[r2SCAN+U+rVV10] monoclinic CdFe₂I₈ (C2/m, no. 12): energy of formation = -0.34 eV/atom
[r2SCAN+U] monoclinic K₂CoP₄O₁₂ (Cc, no. 9): energy of formation = -2.40 eV/atom
[r2SCAN+rVV10] monoclinic C₃H₃AgN₂O₃S (P2₁/c, no. 14): energy of formation = -0.38 eV/atom
[DFT-r2SCAN] tetragonal La₂HfPd₉ (P4/mmm, no. 123): energy of formation = -0.83 eV/atom
[r2SCAN+rVV10] CsCdSnCl5 (C2/c): energy of formation = -1.53 eV/atom
[DFT-r2SCAN] Ba2Pd6ZnP (R-3m): energy of formation = -0.68 eV/atom
[DFT-r2SCAN] triclinic Na₂Nb₄O₇(SeO₃)₄ (P1̄, no. 2): energy of formation = -2.00 eV/atom
[DFT-r2SCAN] Li3Ir2Ga3 (R3m): energy of formation = -0.53 eV/atom
[r2SCAN+rVV10] tetragonal Rb₂AmCl₆ (I4/m, no. 87): energy of formation = -2.16 eV/atom
[DFT-r2SCAN] monoclinic Lu₅Ir₂ (C2/c, no. 15): energy of formation = -0.75 eV/atom
[r2SCAN+rVV10] monoclinic CoPtSe₄ (C2/m, no. 12): energy of formation = -0.38 eV/atom
[DFT-r2SCAN] orthorhombic LaNb₂O₆Cl (Pnma, no. 62): energy of formation = -3.09 eV/atom